First-principles data

MoReS4, sheet, +4.5% biaxial strain in its plane by r²SCAN+SOC => electron work function 4.71 eV
ordered NbS1.5Te0.5, two-dimensional (2D) nanosheet, +1.6% uniaxial strain along the shortest lattice vector, other dimensions fixed by r²SCAN+rVV10 (remark: doubtful) => electron work function 5.97 eV
TaMoS2Se2, sheet by rev-vdW-DF2 (remark: doubtful) => electron work function 6.01 eV
HfZrTaS6, sheet, -1.2% biaxial strain in its plane by LDA (remark: doubtful) => electron work function 5.54 eV